formula	symmetry	case	theory	result
WMo6	C2/m	(001) plane strained biaxially by +1.6%	r2SCAN	longest W–neighbour distance in the first coordination sphere 2.773 Å; strain perpendicular to the (001) plane -1.475 %
W2RuCo5	Amm2	under uniaxial strain of +1.5% in the [010] direction	r2SCAN	longest W–neighbour distance in the first coordination sphere 2.648 Å; mean ε_trans -0.402 %
WGeO4	Pnna	(001) plane strained biaxially by +1%	r2SCAN	longest W–neighbour distance in the first coordination sphere 2.093 Å; strain perpendicular to the (001) plane -0.657 %
Ta3W2Mo	Cmmm	(100) plane strained biaxially by +1%	r2SCAN	longest W–neighbour distance in the first coordination sphere 2.826 Å; strain perpendicular to the (100) plane -1.298 %
W4IrPt3	Fmm2	-0.8% uniaxial strain along [010]	r2SCAN	longest W–neighbour distance in the first coordination sphere 2.852 Å; mean ε_trans 0.200 %
WCr10	C2/m	(010) plane strained biaxially by +1%	r2SCAN	longest W–neighbour distance in the first coordination sphere 2.944 Å; strain perpendicular to the (010) plane -0.539 %
W3MoSe4Te4	Pm	(001) plane strained biaxially by +1.5%	r2SCAN+D3(BJ)	longest W–neighbour distance in the first coordination sphere 2.936 Å; strain perpendicular to the (001) plane -1.566 %
Ta7W	Cmmm	under uniaxial strain of +1% in the [100] direction	r2SCAN	longest W–neighbour distance in the first coordination sphere 2.806 Å; mean ε_trans -0.386 %